| Crystal | Symmetry | System | Method | Remark | Result |
|---|---|---|---|---|---|
| Ni3Ti-type TiPt3 | - | +2% isotropic strain within the (0001) plane | revTPSS | doubtful: the average over energy may be far from the value at the Fermi level itself, and can even change the other way | density of states within about 0.4 eV of the Fermi level 0.572 states/eV per atom |
| tantalum disilicide | #62 | using the MoSi2 cell parameters | LAK | - | density of states within about 0.4 eV of the Fermi level 0.364 states/eV per atom |
| VWB4 | #51 | - | AM05 | - | density of states within about 0.4 eV of the Fermi level 0.456 states/eV per atom |
| NbMo3Se7Te | #156 | - | HSE06+D3(BJ) | - | density of states within about 0.4 eV of the Fermi level 0.199 states/eV per atom |
| PtNiGe2 | Pm | +1.2% biaxial strain in the (100) plane | GGA-PBEsol | - | density of states within about 0.4 eV of the Fermi level 0.309 states/eV per atom; energy relative to the unstrained cell 2.823 meV/atom; mean in-plane stress, positive in tension 2.594 GPa |
| Li2CaAsP | Cm | - | WC | - | density of states within about 0.4 eV of the Fermi level 0.177 states/eV per atom |
| Sn4S6SeTe | #156 | - | LAK | - | density of states within about 0.4 eV of the Fermi level 0.135 states/eV per atom |
| TiNb2MoS8 | #44 | - | r2SCAN+D3(BJ) | - | density of states within about 0.4 eV of the Fermi level 0.613 states/eV per atom |
| Ti6CrWFe4 | I4/mmm | - | r²SCAN | - | density of states within about 0.4 eV of the Fermi level 0.702 states/eV per atom |
| TiMoSe2Te2 | #12 | - | LDA | - | density of states within about 0.4 eV of the Fermi level 0.711 states/eV per atom |
| GaSb | Pa-3 | - | GGA-PBEsol | - | density of states within about 0.4 eV of the Fermi level 0.204 states/eV per atom |
| TlGaAl3O8 | #8 | - | r²SCAN | doubtful: the average over energy may be far from the value at the Fermi level itself, and can even change the other way | density of states within about 0.4 eV of the Fermi level 0.421 states/eV per atom |
| Co2CuPtPd2Si6 | Pm | - | GGA-PBEsol | doubtful: the cells may differ in a second way, such as a distortion that only some of them made, so their differences needn't come from the stated change | density of states within about 0.4 eV of the Fermi level 0.333 states/eV per atom |
| SnTa3Se6Te2 | P3m1 | at 4.5 GPa | mBEEF | - | density of states within about 0.4 eV of the Fermi level 0.516 states/eV per atom |
| Ti2V4MoWSi4 | Cm | - | BEEF-vdW | - | density of states within about 0.4 eV of the Fermi level 0.737 states/eV per atom |
| NaPdAu3C6N6 | #149 | pressure: 4 GPa | OFR2 | doubtful: the average over energy may be far from the value at the Fermi level itself, and can even change the other way | density of states within about 0.4 eV of the Fermi level 0.333 states/eV per atom |
| Sn4SSe6Te | P3m1 | +4.5% uniaxial strain along [11-20] | LDA | - | density of states within about 0.4 eV of the Fermi level 0.180 states/eV per atom |
| Ta4GaB | P4/mcc | - | BLYP | - | density of states within about 0.4 eV of the Fermi level 0.496 states/eV per atom |
| Sr3Ga2S6 | I4/mmm | - | TM | - | density of states within about 0.4 eV of the Fermi level 0.151 states/eV per atom |
| Sb2AsTe | #12 | - | GGA-PBEsol | - | density of states within about 0.4 eV of the Fermi level 0.558 states/eV per atom |
| Ru5NiSi6 | #12 | - | BEEF-vdW | - | density of states within about 0.4 eV of the Fermi level 0.434 states/eV per atom |
| GeSi3C3Sn | #156 | -1% [0001] uniaxial strain | GFN1-xTB (tight binding) | - | density of states within about 0.4 eV of the Fermi level 0.088 states/eV per atom; energy relative to the unstrained cell 1.168 meV/atom; uniaxial stress, positive in tension -2.614 GPa |
| Sc4AsTeSeS | #74 | Imma-type order, 100% pairs of dissimilar atoms | LDA | - | density of states within about 0.4 eV of the Fermi level 0.435 states/eV per atom; shear modulus (Hill average) 58.47 GPa; Young's modulus (Hill average) 146.1 GPa; energy relative to the P2/m order 2.547 meV/atom; Poisson's ratio (Hill average) 0.250; longitudinal speed of sound in a polycrystal 5.772 km/s |
| Ti2VSnSe8 | #156 | - | r2SCAN+rVV10 | - | density of states within about 0.4 eV of the Fermi level 0.375 states/eV per atom; spin polarisation near the Fermi level 39.75 %; largest spin moment on one atom 1.460 μB |